Calculated properties

ScAl2N3 [I-4m2], aluminum-site iron (FeAl), substituted fraction x = 1/10; DFT-r2SCAN; calculated widest gap near the Fermi level: 1.811 eV; calculated gap between filled and empty levels: 1.811 eV